First-principles data

According to revTPSS, TiAuGeSi (P4/nmm, #129) (remark: doubtful) has a n(589 nm) of 3.239 and an extinction coefficient κ (λ = 589 nm) of 4.073.
According to HSE06, CrMnAsP (Pm, #6) (1/1 SL) (remark: doubtful: it relaxed to a cell whose proportions differ from the given one's by over 8%) has a theoretical band-gap energy of 0.00 eV.
According to HSE06, AgInSe2 (silver indium selenide) (R-3m, #166) has an E_f of -0.44 eV/atom. Experiment gives AgInSe2 (I-42d) a formation enthalpy of -241.8 kJ/mol.
At the r²SCAN level, LaCuZn2Ge (Imm2) shows an E_f of -0.50 eV/atom.
According to HSE06, HgGeBi2 (I-42d, #122) has a theoretical band-gap energy of 0.00 eV.
At the PET-OMat-S (machine-learned potential) level, FeRuSi4 (P4/mmm) (1 + 1 superlattice) shows an elastic constant C44 of 80.72 GPa, a Hill-averaged Poisson ratio of 0.262, a vL (polycrystal) of 7.321 km s⁻¹, a polycrystalline transverse sound velocity of 4.157 km s⁻¹ and a Debye characteristic temperature from elastic data of 576.5 K.
According to r²SCAN, Ir2SnGe (Pmma) (1 + 1 superlattice) has an E_f of -0.20 eV/atom.
At the rev-vdW-DF2 level, NbWS4 (R-3m, #166) (2/2 SL) shows an E_f of -0.92 eV/atom.
According to r²SCAN, Ir3PtCo2 (P3m1, #156) has a density of electronic states g(E) within roughly 0.4 eV on either side of the Fermi level of 0.987 states/eV per atom, a spin polarisation in the vicinity of the Fermi level of -15.15 % and a max. atomic spin moment ms of 2.042 μ_B.
According to PET-OMat-S (machine-learned potential), tetragonal LaC2 (I4/mmm) has an E_f of -0.24 eV/atom. Measurements on LaC2 (I4/mmm) find a formation enthalpy of -17 kcal/mol (298 K).
According to r²SCAN, Y3CdN (P4/mmm, #123) has a volume of 22.4 Å³/atom.
According to PBEsol+DMFT, MnCu4ZnAl2 (P4/mmm, #123) has a highest long-lived on-site d-electron moment in the paramagnetic (PM) phase of 3.111 μ_B and a largest instantaneous d-shell magnetic moment of 3.335 μ_B.
According to LDA, PtMn4 (I4/m, #87) (remark: not the ground state; doubtful) has a density of electronic states g(E) within roughly 0.4 eV on either side of the Fermi level of 1.466 states/eV per atom.
At the SCAN level, TiCu2Al (P4/mmm, #123) shows a density of electronic states g(E) within roughly 0.4 eV on either side of the Fermi level of 0.453 states/eV per atom, a spin polarisation in the vicinity of the Fermi level of 15.59 % and a max. atomic spin moment ms of 0.713 μ_B.
According to r²SCAN, Ba3SrCa4Si4 (Pm) has an E_f of -0.53 eV/atom.
According to HSE06, MoAsP (Pca21, #29) (2/2 SL) has a volume of 15.5 Å³/atom.